- ZrPd9Bi2 (P4/mmm): r2SCAN 11 component of the elastic stiffness tensor in Voigt notation 201 GPa, 12 component of the elastic stiffness tensor in Voigt notation 128 GPa, 13 component of the elastic stiffness tensor in Voigt notation 127 GPa, 33 component of the elastic stiffness tensor in Voigt notation 184 GPa, 44 component of the elastic stiffness tensor in Voigt notation 42.7 GPa, 66 component of the elastic stiffness tensor in Voigt notation 60.1 GPa
- NiPNO5 (Pmn21): r²SCAN+U+rVV10 (remark: elastically unstable) 44 component of the elastic stiffness tensor in Voigt notation -1.1 GPa, 55 component of the elastic stiffness tensor in Voigt notation 11.2 GPa, 66 component of the elastic stiffness tensor in Voigt notation 1.3 GPa
- MnTa3P6O24 (P1): r²SCAN+U 44 component of the elastic stiffness tensor in Voigt notation 22.2 GPa, 55 component of the elastic stiffness tensor in Voigt notation 52.7 GPa, 66 component of the elastic stiffness tensor in Voigt notation 45.3 GPa, 14 component of the elastic stiffness tensor in Voigt notation -4.6 GPa, 15 component of the elastic stiffness tensor in Voigt notation -4.9 GPa, 16 component of the elastic stiffness tensor in Voigt notation -7.8 GPa
- Li2B3O4F3 (P212121): r2SCAN 11 component of the elastic stiffness tensor in Voigt notation 32.1 GPa, 12 component of the elastic stiffness tensor in Voigt notation 13.9 GPa, 13 component of the elastic stiffness tensor in Voigt notation 10.5 GPa, 22 component of the elastic stiffness tensor in Voigt notation 138 GPa, 23 component of the elastic stiffness tensor in Voigt notation 49.2 GPa, 33 component of the elastic stiffness tensor in Voigt notation 65.2 GPa
- VZnCaF6 (P-31c): r²SCAN+U 11 component of the elastic stiffness tensor in Voigt notation 129 GPa, 12 component of the elastic stiffness tensor in Voigt notation 73.1 GPa, 13 component of the elastic stiffness tensor in Voigt notation 67.6 GPa, 33 component of the elastic stiffness tensor in Voigt notation 84.6 GPa, 44 component of the elastic stiffness tensor in Voigt notation 44.0 GPa, 15 component of the elastic stiffness tensor in Voigt notation 6.6 GPa
- MgPtSn (F-43m): r2SCAN 11 component of the elastic stiffness tensor in Voigt notation 149 GPa, 12 component of the elastic stiffness tensor in Voigt notation 79.9 GPa, 44 component of the elastic stiffness tensor in Voigt notation 37.8 GPa
- Au2Ca3Sr2 (C2/m): r2SCAN 46 component of the elastic stiffness tensor in Voigt notation 0.6 GPa
- MoSi2 (Pnma): r2SCAN 44 component of the elastic stiffness tensor in Voigt notation 163 GPa, 55 component of the elastic stiffness tensor in Voigt notation 170 GPa, 66 component of the elastic stiffness tensor in Voigt notation 163 GPa
- CaCl2O4 (Ccce): r²SCAN+rVV10 44 component of the elastic stiffness tensor in Voigt notation 16.5 GPa, 55 component of the elastic stiffness tensor in Voigt notation 52.3 GPa, 66 component of the elastic stiffness tensor in Voigt notation 24.2 GPa
- ZnAuZr4 (P4/mmm): r2SCAN 11 component of the elastic stiffness tensor in Voigt notation 171 GPa, 12 component of the elastic stiffness tensor in Voigt notation 73.9 GPa, 13 component of the elastic stiffness tensor in Voigt notation 99.5 GPa, 33 component of the elastic stiffness tensor in Voigt notation 135 GPa, 44 component of the elastic stiffness tensor in Voigt notation 72.6 GPa, 66 component of the elastic stiffness tensor in Voigt notation 39.9 GPa
- RuPr2NaO6 (P21/c): r2SCAN 44 component of the elastic stiffness tensor in Voigt notation 73.9 GPa, 55 component of the elastic stiffness tensor in Voigt notation 57.5 GPa, 66 component of the elastic stiffness tensor in Voigt notation 67.1 GPa, 15 component of the elastic stiffness tensor in Voigt notation -2.7 GPa, 25 component of the elastic stiffness tensor in Voigt notation -11.0 GPa, 35 component of the elastic stiffness tensor in Voigt notation 12.7 GPa
- Pd3RuY4 (P4/mmm): r2SCAN 11 component of the elastic stiffness tensor in Voigt notation 171 GPa, 12 component of the elastic stiffness tensor in Voigt notation 61.1 GPa, 13 component of the elastic stiffness tensor in Voigt notation 73.8 GPa, 33 component of the elastic stiffness tensor in Voigt notation 156 GPa, 44 component of the elastic stiffness tensor in Voigt notation 35.1 GPa, 66 component of the elastic stiffness tensor in Voigt notation 33.5 GPa
- C6H4CuN5 (P-1): r²SCAN+rVV10 45 component of the elastic stiffness tensor in Voigt notation -3.3 GPa, 46 component of the elastic stiffness tensor in Voigt notation 3.4 GPa, 56 component of the elastic stiffness tensor in Voigt notation -7.7 GPa
- Hf3AlN2 (P63/mmc): r2SCAN 11 component of the elastic stiffness tensor in Voigt notation 386 GPa, 12 component of the elastic stiffness tensor in Voigt notation 94.7 GPa, 13 component of the elastic stiffness tensor in Voigt notation 112 GPa, 33 component of the elastic stiffness tensor in Voigt notation 327 GPa, 44 component of the elastic stiffness tensor in Voigt notation 149 GPa
- CrSiF6 (P-1): r²SCAN+U 45 component of the elastic stiffness tensor in Voigt notation 3.0 GPa, 46 component of the elastic stiffness tensor in Voigt notation 12.8 GPa, 56 component of the elastic stiffness tensor in Voigt notation 25.0 GPa
- Co2BaSi2O7 (C2/c): r²SCAN+U 11 component of the elastic stiffness tensor in Voigt notation 83.7 GPa, 12 component of the elastic stiffness tensor in Voigt notation 33.5 GPa, 13 component of the elastic stiffness tensor in Voigt notation 51.4 GPa, 22 component of the elastic stiffness tensor in Voigt notation 115 GPa, 23 component of the elastic stiffness tensor in Voigt notation 56.0 GPa, 33 component of the elastic stiffness tensor in Voigt notation 134 GPa
- As2TeSe6 (C2/m): r²SCAN+rVV10 11 component of the elastic stiffness tensor in Voigt notation 44.6 GPa, 12 component of the elastic stiffness tensor in Voigt notation 33.9 GPa, 13 component of the elastic stiffness tensor in Voigt notation 32.4 GPa, 22 component of the elastic stiffness tensor in Voigt notation 95.1 GPa, 23 component of the elastic stiffness tensor in Voigt notation 26.5 GPa, 33 component of the elastic stiffness tensor in Voigt notation 62.5 GPa
- C15H10ClNO2 (P-1): r²SCAN+rVV10 24 component of the elastic stiffness tensor in Voigt notation -1.2 GPa, 25 component of the elastic stiffness tensor in Voigt notation 0.2 GPa, 26 component of the elastic stiffness tensor in Voigt notation -1.9 GPa, 34 component of the elastic stiffness tensor in Voigt notation 1.6 GPa, 35 component of the elastic stiffness tensor in Voigt notation -2.4 GPa, 36 component of the elastic stiffness tensor in Voigt notation 0.3 GPa
- RuCoSrSi2 (I-4m2): r2SCAN 11 component of the elastic stiffness tensor in Voigt notation 217 GPa, 12 component of the elastic stiffness tensor in Voigt notation 75.5 GPa, 13 component of the elastic stiffness tensor in Voigt notation 43.6 GPa, 33 component of the elastic stiffness tensor in Voigt notation 82.1 GPa, 44 component of the elastic stiffness tensor in Voigt notation 72.9 GPa, 66 component of the elastic stiffness tensor in Voigt notation 98.4 GPa
- β-cristobalite SiO2 (Fd-3m): r2SCAN 11 component of the elastic stiffness tensor in Voigt notation 199 GPa, 12 component of the elastic stiffness tensor in Voigt notation 137 GPa, 44 component of the elastic stiffness tensor in Voigt notation 86.6 GPa
- Pd4Y5Si6 (Immm): r2SCAN 11 component of the elastic stiffness tensor in Voigt notation 200 GPa, 12 component of the elastic stiffness tensor in Voigt notation 90.1 GPa, 13 component of the elastic stiffness tensor in Voigt notation 63.7 GPa, 22 component of the elastic stiffness tensor in Voigt notation 212 GPa, 23 component of the elastic stiffness tensor in Voigt notation 77.2 GPa, 33 component of the elastic stiffness tensor in Voigt notation 187 GPa
- Al2Ga5Zn2 (P-1): r2SCAN 11 component of the elastic stiffness tensor in Voigt notation 84.4 GPa, 12 component of the elastic stiffness tensor in Voigt notation 72.5 GPa, 13 component of the elastic stiffness tensor in Voigt notation 56.1 GPa, 22 component of the elastic stiffness tensor in Voigt notation 84.0 GPa, 23 component of the elastic stiffness tensor in Voigt notation 40.8 GPa, 33 component of the elastic stiffness tensor in Voigt notation 87.3 GPa
- La3Ag2Zn2 (Immm): r2SCAN 44 component of the elastic stiffness tensor in Voigt notation 25.3 GPa, 55 component of the elastic stiffness tensor in Voigt notation 8.4 GPa, 66 component of the elastic stiffness tensor in Voigt notation 22.9 GPa
- Ba3P3I2 (Pnma): r²SCAN+rVV10 11 component of the elastic stiffness tensor in Voigt notation 54.1 GPa, 12 component of the elastic stiffness tensor in Voigt notation 24.6 GPa, 13 component of the elastic stiffness tensor in Voigt notation 17.8 GPa, 22 component of the elastic stiffness tensor in Voigt notation 53.4 GPa, 23 component of the elastic stiffness tensor in Voigt notation 15.4 GPa, 33 component of the elastic stiffness tensor in Voigt notation 62.4 GPa
- CuSr2GeSi2 (Fmmm): r2SCAN 11 component of the elastic stiffness tensor in Voigt notation 166 GPa, 12 component of the elastic stiffness tensor in Voigt notation 22.0 GPa, 13 component of the elastic stiffness tensor in Voigt notation 31.8 GPa, 22 component of the elastic stiffness tensor in Voigt notation 107 GPa, 23 component of the elastic stiffness tensor in Voigt notation 20.0 GPa, 33 component of the elastic stiffness tensor in Voigt notation 169 GPa
- IrRuCoW (Pmmm): r2SCAN 11 component of the elastic stiffness tensor in Voigt notation 483 GPa, 12 component of the elastic stiffness tensor in Voigt notation 220 GPa, 13 component of the elastic stiffness tensor in Voigt notation 234 GPa, 22 component of the elastic stiffness tensor in Voigt notation 453 GPa, 23 component of the elastic stiffness tensor in Voigt notation 189 GPa, 33 component of the elastic stiffness tensor in Voigt notation 503 GPa
- Pt2Ni3 (I4/mmm): r2SCAN 11 component of the elastic stiffness tensor in Voigt notation 371 GPa, 12 component of the elastic stiffness tensor in Voigt notation 156 GPa, 13 component of the elastic stiffness tensor in Voigt notation 194 GPa, 33 component of the elastic stiffness tensor in Voigt notation 261 GPa, 44 component of the elastic stiffness tensor in Voigt notation 127 GPa, 66 component of the elastic stiffness tensor in Voigt notation 86.5 GPa
- VAlO3 (P1): r²SCAN+U 24 component of the elastic stiffness tensor in Voigt notation -7.5 GPa, 25 component of the elastic stiffness tensor in Voigt notation -1.8 GPa, 26 component of the elastic stiffness tensor in Voigt notation 0.6 GPa, 34 component of the elastic stiffness tensor in Voigt notation -12.7 GPa, 35 component of the elastic stiffness tensor in Voigt notation 1.1 GPa, 36 component of the elastic stiffness tensor in Voigt notation -0.6 GPa
- Bi2LaO4Te (P4/mmm): r2SCAN 11 component of the elastic stiffness tensor in Voigt notation 122 GPa, 12 component of the elastic stiffness tensor in Voigt notation 79.6 GPa, 13 component of the elastic stiffness tensor in Voigt notation 28.3 GPa, 33 component of the elastic stiffness tensor in Voigt notation 70.2 GPa, 44 component of the elastic stiffness tensor in Voigt notation 17.8 GPa, 66 component of the elastic stiffness tensor in Voigt notation 61.5 GPa
- RhPt3Al2 (Pmc21): r2SCAN 44 component of the elastic stiffness tensor in Voigt notation 62.8 GPa, 55 component of the elastic stiffness tensor in Voigt notation 85.2 GPa, 66 component of the elastic stiffness tensor in Voigt notation 72.0 GPa
- C3H4KN3O4 (C2/m): r²SCAN+rVV10 44 component of the elastic stiffness tensor in Voigt notation 2.4 GPa, 55 component of the elastic stiffness tensor in Voigt notation 25.2 GPa, 66 component of the elastic stiffness tensor in Voigt notation 4.2 GPa, 15 component of the elastic stiffness tensor in Voigt notation 20.1 GPa, 25 component of the elastic stiffness tensor in Voigt notation 1.2 GPa, 35 component of the elastic stiffness tensor in Voigt notation 6.3 GPa
- C4H4O5N (P-1): r²SCAN+rVV10 44 component of the elastic stiffness tensor in Voigt notation 14.4 GPa, 55 component of the elastic stiffness tensor in Voigt notation 12.8 GPa, 66 component of the elastic stiffness tensor in Voigt notation 21.4 GPa, 14 component of the elastic stiffness tensor in Voigt notation -4.1 GPa, 15 component of the elastic stiffness tensor in Voigt notation 0.4 GPa, 16 component of the elastic stiffness tensor in Voigt notation -12.9 GPa